First-principles data

crystal & space group & case & theory & static permittivity, as AMSET was given it & polar phonon's effective energy [meV] \\
\hline
Ca3SnSe4 & R-3m & temperature: 600, bands: hse06, carriers: holes, doping: 19 & phonons at Γ and the response to a field (r²SCAN) & 27.5 & 22 \\
BeGeP2 & I-42d & - & phonons at Γ and the response to a field (r²SCAN) & 10.7 & 47 \\
orthorhombic AuAsSe & Pca2₁ & - & phonons at Γ and the response to a field (r²SCAN+D4) & 17.2 & 14 \\
tetragonal GaMg₂AgSe₄ & I-42m & - & phonons at Γ and the response to a field (r²SCAN) & 8.0 & 34 \\
tetragonal AgPN₂ & I-42d & temperature: 900, bands: hse06, carriers: holes, doping: 19 & phonons at Γ and the response to a field (r²SCAN+rVV10) & 11.0 & 79 \\
rhombohedral ULa₆O₁₂ & R-3 & - & phonons at Γ and the response to a field (r²SCAN) & 17.5 & 61 \\
orthorhombic Sr₃As₄ & Fdd2 & - & phonons at Γ and the response to a field (r²SCAN) & 15.9 & 19 \\
tetragonal AlInAg₂Te₄ & I-4 & - & phonons at Γ and the response to a field (r²SCAN+rVV10) & 10.7 & 21 \\